First-principles data

Within r2SCAN+rVV10, half-Heusler GeNiTi (F-43m) is found to have a net spin moment of 0.00 μB per atom.
Within r2SCAN+rVV10, CaHfN15OY14 (Imm2) is found to have a net spin moment of 0.00 μB per atom.
SrIn2S4 (Fddd) was studied in r²SCAN, where its net spin moment equals 0.00 μB per atom.
Within r2SCAN+D3, titanium trisulphide (P21/m) is found to have a net spin moment of 0.00 μB per atom.
Al8CaY3 (R3m) was studied in r²SCAN, where its net spin moment equals 0.00 μB per atom.
Within r2SCAN+rVV10, InSb9Sr11 (Iba2) is found to have a net spin moment of 0.00 μB per atom.
Within r²SCAN, KBa2Bi5O12 (P1) is found to have a net spin moment of 0.00 μB per atom.
Within r²SCAN, CeInPt4 (F-43m) (remark: the magnetic order is undecided) is found to have a net spin moment of 0.02 μB per atom.
Mg4SeTe3 (R32) was studied in r2SCAN+rVV10, where its net spin moment equals 0.00 μB per atom.
Hg2InNaS4 (I-42m) was studied in r2SCAN+rVV10, where its net spin moment equals 0.00 μB per atom.
Within r²SCAN, Ir2Ta (Cmmm) is found to have a net spin moment of 0.00 μB per atom.
Within r²SCAN, Bi2O9Re2 (Pbcn) is found to have a net spin moment of 0.00 μB per atom.